Simulation summary

| crystal | space group | functional | direct absorption onset at α = 1 μm⁻¹ [eV] | calculated energy difference ΔE (absorption onset minus band gap) [eV] | direct absorption onset at α = 10 μm⁻¹ [eV] | coefficient of direct absorption for 589 nm light [per μm] | limiting efficiency of a 0.5-micrometre-thick solar cell based on the direct absorption spectrum [%] |
|---|---|---|---|---|---|---|---|
| SrCaLaBiO6 | Pc | r2SCAN shifted to the HSE06 gap | 4.16 | 0.23 | 4.30 | 0.00 | 0.0 |
| cesium rubidium neptunium fluoride (Cs2RbNpF8) | I-4m2 | r2SCAN shifted to the HSE06 gap | 5.26 | 1.90 | 5.61 | 0.00 | 0.2 |